Simulation summary

atomic H on the (111) facet of Al3Sc with mixed Al/Sc termination in the presence of 3.0 Cp ligands per square nanometre (slab cell with a surface area of 2.03 nm²) was studied in RPBE//rev-vdW-DF2 (remark: the same calculation in rev-vdW-DF2 missed its lab check on clean surfaces; the surface itself rearranges; may include a further rebuilding of the surface; the clean surface's cell may differ in width), where its shift in adsorption energy vs. the clean surface (positive if weaker) equals 0.09 eV.